Simulation summary

Compound	Space group	Case	Functional	Remark	Result
ReFeP	-	(010) film, about 8 Å thick	PBEsol	-	unit-cell parameter a 5.695 Å; unit cell dimension b 6.514 Å; ⟨d<sub>NN</sub>⟩ 2.236 Å; thickness t measured between outermost atomic centres 5.782 Å
Ni8AgCu3Sn4	P4/mmm	Sb substituting for Sn (next to 4 Ag, 2 Cu and 8 Ni), 1 in 8	r2SCAN+SOC	doubtful: it includes the strain energy of another functional's geometry	ΔE<sub>sub</sub> 0.2 eV